formula & space group & case & theory & result \\
\hline
UBi2O6 & P-3m1 & (11-20) surface, 3.9 Å film & DFT-r2SCAN & ionization potential 6.40 eV \\
Na$_3$Sr$_3$AsSb$_2$ & P-62m & - & DFT-HSE06 & formation energy -0.96 eV/atom \\
Hf$_3$Zr$_4$TiN$_8$ & R-3m & O replacing N (next to 3 Hf and 3 Zr), 1 in 16 & SevenNet-0 (machine-learned potential) & substitution energy -1.14 eV \\
tetragonal CsAgCl$_2$(001) & - & 9.7 Å film & DFT-r2SCAN & surface energy 0.10 J/m2 \\
W$_2$MoVTe$_8$ & Pmm2 & Nb replacing W (site 1 of 2), 1 in 4 & DFT-HSE06 & net spin moment of the cell 2.99 μB; largest spin moment on one atom 1.780 μB \\
Lu$_2$HfIn$_5$ & Cmmm & - & HSE12+SOC & calculated band gap 0.00 eV \\
Sr$_6$As$_2$PAt$_3$ & C2/m & - & DFT-r2SCAN & transverse speed of sound in a polycrystal 1.910 km/s; elastic Debye temperature 189.2 K \\
Cd$_3$Zn$_5$S$_5$Se$_3$ & Cm & As replacing Se (next to 2 Cd and 2 Zn), 1 in 6 & DFT-r2SCAN & substitution energy 2.04 eV \\
Al3GaSe2S2 & Cm & - & r2SCAN+D3(BJ) & calculated band gap 1.75 eV \\
Mg$_2$Sn$_2$GeO$_8$(100) & C2/m & 15.0 Å film & vdW-DF3-opt1 & ionization potential 6.33 eV \\
Hf$_6$Co$_4$SiGe$_5$ & Cm & - & DFT-r2SCAN & density 11.25 g/cm³; mean distance to the nearest neighbour 2.469 Å; lattice constant a 9.869 Å; lattice constant b 3.881 Å; lattice constant c 13.09 Å; β of the conventional cell 91.47 ° \\
Ti$_5$MoC$_4$Si$_2$ & P3m1 & - & DFT-r2SCAN & density of states within about 0.4 eV of the Fermi level 0.299 states/eV per atom \\